DFT results

Formula  Space group  System  Method  Remark  Result
NiPdGe  P4/nmm  r2SCAN structure  LAK + Boltzmann transport with a constant mean free path  not checked against measurements  orbital magnetoresistance with the field perpendicular to the current (three-axis average, field × mean free path = 100 T nm) 1.4 %; orbital magnetoresistance with the field perpendicular to the current (three-axis average, field × mean free path = 1000 T nm) 50 %; orbital LMR at B × MFP = 100 T nm (mean of three axes) 0.97 %; orbital LMR at B × MFP = 1000 T nm (mean of three axes) 30 %
pristine α-Al$_2$O$_3$(0001)  -  surface Al atom (bonded to 3 O, and to O of the adsorbate; 0.5 Å above the adsorbate-free surface's top heavy atom) beside intact adsorbed CO2, coverage 0.73 per nm²  r2SCAN on r2SCAN+rVV10 geometries  -  ground-state Bader charge of Al 2.48 e; Bader atomic charge q(Al) in the core-hole final state, hole charge counted 2.93 e
O vacancy that has trapped two H in amorphous In–Zn oxide of composition In:Zn = 1:1  -  mean over sites  r2SCAN  a learned potential made the glass; not checked against measurements; the RPA puts such levels lower in energy  (2+/0) defect level below the bottom of the conduction band -1.21 eV; +2/0 defect level depth below the conduction band edge (positive = below E$_C$), after any hop to a lower-energy site in each charge state -1.03 eV
the gas-phase dissociation SbHBr2 → SbHBr + Br  -  -  B2GP-PLYP-D3(BJ)//ωB97X-D3(BJ)  not checked against measurements  D_0 2.71 eV
InGaZnO$_4$ with an amorphous structure  -  Zn atom (bonded to 4 O; 2.81 Å from the defect) at an O vacancy holding one H (charge +1; as H on metal; the missing O was bonded to 1 In, 1 Ga and 1 Zn; nearest metals Ga at 1.7 Å, Zn at 2.1 Å, In at 2.3 Å, Zn at 2.8 Å and Zn at 3.0 Å)  HSE06 on r2SCAN geometries  such values missed their lab check; a learned potential made the glass  ⁶⁷Zn C_Q -17.9 MHz
gallium mononitride  -  missing N atom adjacent to Fe at the Ga position, charge 0, spin 2, about Cs symmetry, nucleus: Ga with 3 N at 1.94 to 1.96 Å, 3.05 Å from the atom with the most spin, mean of 2 alike  r2SCAN on HSE06 geometries  the isotropic part lacks core polarization; in a test radical the isotropic part was over 25% off the all-electron value  ⁶⁹Ga isotropic hyperfine coupling -21.2 MHz; dipolar hyperfine coupling T(⁶⁹Ga) (A∥ = A$_{iso}$ + 2T) -1.14 MHz
HCHO/Rh(211) adsorption system  -  -  detailed balance with unit sticking on RPBE//rev-vdW-DF2  the same calculation in rev-vdW-DF2 missed its lab check on binding energies  log10 of the rate constant for desorption in s⁻¹ at 200 °C 8.3; log10 of the rate constant for desorption in s⁻¹ at 300 °C 9.7; log10 of the rate constant for desorption in s⁻¹ at 400 °C 10.7
Y-doped polar orthorhombic Hf$_{0.5}$Zr$_{0.5}$O$_2$ (Pca2₁) with Y on 6.25% of cation sites and charge-compensating vacancies on 1.56% of O sites  -  (111) film at +1% biaxial strain, one quasi-random Hf15Zr15Y2O63 cell  r2SCAN+rVV10  not checked against measurements  average low-frequency dielectric constant at constant strain 24.1; static relative permittivity ε$_r$ along the film normal at constant strain 23.1; one third of the trace of the optical dielectric tensor 4.81; static relative permittivity ε$_r$ along the long axis a at constant strain 20.5; b-axis static k value at fixed strain 25.4; ε$_{cc}$(0) at fixed strain, c being the polar axis 26.4
SiF$_4$/PtSi(011), Si-terminated, axes b < a < c  -  -  rev-vdW-DF2  -  adsorbate F–Si bond length 1.57 Å
adsorbed Al(CH$_3$)$_3$ on the aluminum-terminated (001) surface of θ-phase CuAl$_2$ already carrying 4.1 CH$_3$ per square nanometer  -  1.46 nm² cell  rev-vdW-DF2  the surface itself rearranges  shortest bond from adsorbate Al to surface Al 2.70 Å; shortest interfacial C–Al bond, adsorbate C to surface Al 2.19 Å; r$_{max}$(Al–C), adsorbate-internal bonds 2.16 Å
bare Cu(111)  -  reaction Hf(NMe2)4 → Hf(NMe2)3* + NMe2* (Hf(NMe2)4 = tetrakis(dimethylamido)hafnium) at a full inhibitor layer of pyridine (bound by pyridine → C5H4N* + ½ H2; 4.7 per nm²), less one molecule per cell,, 1.48 nm² cell, gas at 10 Pa  transition-state theory on r2SCAN+rVV10  not checked against measurements; from a constrained structure, not a true saddle; the final products' energy is unknown; the inhibitors move aside, over an unknown barrier; with estimated vibrations  log10(r$_{net}$ / s⁻¹) per site at 150 °C, competing reactions neglected -29.2; log10(r$_{net}$ / s⁻¹) per site at 250 °C, competing reactions neglected -24.7; log10(r$_{net}$ / s⁻¹) per site at 350 °C, competing reactions neglected -21.5
the reaction SiHCl2* → SiCl2* + H* on Si-terminated MnP-type RhSi(011) (axes b < a < c)  -  -  harmonic transition-state theory on optB88-vdW//rev-vdW-DF2  the same calculation in rev-vdW-DF2 missed its lab check on barriers  base-10 logarithm of the forward reaction rate constant in s⁻¹ at 200 °C 10.0; base-10 logarithm of the forward reaction rate constant in s⁻¹ at 300 °C 10.6; base-10 logarithm of the forward reaction rate constant in s⁻¹ at 400 °C 11.0; log10 k$_b$ (s⁻¹ per site, unit coverages) at 300 °C 8.6
transition state of the gas-phase reaction Hf(CH3O)3Cp + Si(OH)2(OSiH3)2 → Hf(OSi(OH)(OSiH3)2)(CH3O)3 + CpH  -  singlet path; second reactant: a molecular model of a geminal silanol; surface modeled: silica  ωB97X-D3(BJ)  -  r(Hf–C) for the bond being broken 2.59 Å; bond order (Mayer) of the Hf–C bond undergoing cleavage 0.62; r(H–O) for the bond being broken 1.26 Å; bond order (Mayer) of the H–O bond undergoing cleavage 0.35; bond-forming Hf···O distance 2.11 Å; Mayer's bond order for the nascent hafnium-oxygen bond 0.59
rutile germanium(IV) oxide  -  Ta at the Ge position, charge +1, atom: Ge with 6 O at 1.85 to 1.91 Å, 2.9 Å from the defect  r2SCAN  -  ground-state Bader charge of Ge 2.59 e; Δq$_{Bader}$(Ge) relative to the pristine bulk 0.01 e
amorphous oxide with a metal composition of In:Ga:Zn = 4:2:3  -  In atom (bonded to 7 O; to 6 O without the defect; 3.31 Å from the defect) at interstitial H (charge -1; as a hydroxyl; nearest metals Ga at 2.4 Å, Zn at 2.5 Å, Ga at 2.8 Å, Ga at 2.9 Å and In at 3.0 Å)  r2SCAN  such values missed their lab check, which had only other elements; a learned potential made the glass; it may ionize in a larger cell; metals trap two of the electrons, and in HSE06 such forms are almost never as stable as charge +1; includes a lasting rearrangement of the glass  nuclear quadrupole interaction constant C_Q(¹¹⁵In) -225 MHz; EFG asymmetry parameter η 0.75
4H hexagonal NdScO3  -  stress-free  r2SCAN+rVV10  not checked against measurements; the 4H hexagonal cell's phonons weren't tested  ΔE vs. perovskite 672.2 meV per formula unit
AlN(10$\bar{1}$0) with NH$_2$ and H coadsorbed one per site on all first-layer Al and N atoms respectively  -  band of the antisymmetric N-H stretch of NH2 bonded to Al (one mode per cell) at the reacting site after the step N-H* + Hf(NEtMe)4 → N-Hf(NEtMe)3* + HNEtMe, 0.9 nm² cell  PBEsol  the product may have lower forms  average interatomic distance in the bonds that stretch 1.024 Å
wz-ZnO with Ga and compensating vacancies on 8.33% and 4.17% of the cation lattice sites, respectively  -  stress-free, one quasi-random Zn42Ga4O48 cell, single domain  PBEsol  the same calculation in r2SCAN+rVV10 missed its lab check; the gap is narrow, which makes responses unsure  33 component of the piezoelectric strain tensor d 12.5 pm/V; 31 component of the piezoelectric strain tensor d -6.2 pm/V; 15 component of the piezoelectric strain tensor d -13.2 pm/V; film piezoelectric modulus d33,f under substrate clamping, along c 6.48 pm/V
H⁻ formation from gas-phase H$_2$S$_2$⁻ by neutral loss of HSS  -  parent molecule: disulfane  ωB97M-V//ωB97X-D3(BJ)  not checked against measurements  E$_{diss}$ at 0 K 3.00 eV
hydroxylated monoclinic HfO2(-111), with 2.3 terminal OH and 2.3 bridging OH per nm²  -  surface O atom (bonded to Hf, and to Hf of the adsorbate; accepting an H bond from O; level with the adsorbate-free surface's top heavy atom) beside the adsorbed product of the step O-H* + HfCp(NMe2)3 → O-Hf(C5H5)(NMe2)2* + HNMe2, coverage 0.76 per nm²  HSE06 ΔSCF on r2SCAN+rVV10 geometries  its lab check passed, but had no case like this; the product may have lower forms  oxygen 1s ionisation energy referred to the adsorbate-free surface's vacuum level after calibration against a single measured line 534.72 eV; XPS chemical shift of O 1s from the substrate component -0.48 eV
4H-carborundum  -  Mo interstitial, 4H polytype, charge 0, atom: C with 4 Si at 1.87 to 2.02 Å and 1 Mo at 2.31 Å, 2.3 Å from the defect  r2SCAN  -  ground-state Bader charge of C -2.55 e; Δq$_{Bader}$(C) relative to the pristine bulk 0.18 e
orthorhombic SnNiLa  Pnma, orthorhombic  r2SCAN structure, axes b < c < a  HSE06 + Boltzmann transport with a constant relaxation time  the same calculation in r2SCAN missed its lab check on Hall coefficients for a constant mean free path  ordinary R$_H$ at 295 K (H ∥ a, low-field limit, negative if electron-like) 7.08 ×10⁻¹⁰ m³/C; ordinary Hall coefficient R$_0$ at 295 K in a weak field parallel to b (negative for electron-like carriers) 5.46 ×10⁻¹⁰ m³/C; R$_H$ (ordinary, B → 0, B ∥ c, T = 295 K, negative if electron-like) 0.778 ×10⁻¹⁰ m³/C; direction-averaged initial slope dρ_H/dB of the ordinary Hall resistivity at 295 K (negative if electron-like) 4.44 ×10⁻¹⁰ m³/C
gaseous TaMe2  -  name: dimethyltantalum  ωB97M-V//ωB97X-D3(BJ)  -  change in cation energy upon geometry optimization from the neutral structure -0.20 eV
HfZrO4  Pc  Zn on Hf's site, polar orthorhombic phase, Hf and Zr in alternate (001) planes, charge -2, atom: O with 2 Zr at 2.07 to 2.20 Å, 1 Hf at 2.13 Å and 1 Zn at 2.42 Å, 2.4 Å from the defect  PBEsol ΔSCF on r2SCAN geometries  such values missed their lab check  ΔE$_B$(O 1s) relative to the same site in the perfect lattice -0.85 eV; O 1s XPS chemical shift vs. the mean of all oxygen sites in the defect-free crystal -0.62 eV